trigonal lithium niobate by DFT-PBE => Hill-averaged shear modulus G_H 55.19 GPa, E_Hill 140.5 GPa, elastic stiffness constant C11 182.7 GPa, elastic stiffness constant C12 57.78 GPa, elastic stiffness constant C13 58.72 GPa, elastic stiffness constant C33 213.9 GPa; vs experiment: shear modulus 68 GPa, Young's modulus 170 GPa, C11 201.8 GPa (single crystal, congruent composition), C12 53 GPa (single crystal, constant field), C13 75 GPa (trigonal, single crystal, 293 K, ultrasonic), C33 245 GPa (single crystal)
monoclinic Co2Cu (P2/m) by PET-OMat-S (machine-learned potential) => Hill-averaged shear modulus G_H 71.99 GPa, E_Hill 190.3 GPa, Poisson's ratio (Hill) 0.321, speed of sound (longitudinal, polycrystalline) 5.523 km/s, transverse elastic wave velocity in the polycrystal 2.833 km/s, Debye temperature from elastic constants 422.3 K
tetragonal Ge2IrNiPd2 (P4/nmm) by PET-OMat-S (machine-learned potential) => Hill-averaged shear modulus G_H 31.85 GPa, E_Hill 89.59 GPa, elastic stiffness constant C11 188.6 GPa, elastic stiffness constant C12 133.4 GPa, elastic stiffness constant C13 138.9 GPa, elastic stiffness constant C33 252.7 GPa
In2GaAl3N6 (Cm) by MACE-MPA-0 (machine-learned potential) => Hill-averaged shear modulus G_H 84.84 GPa, E_Hill 216.1 GPa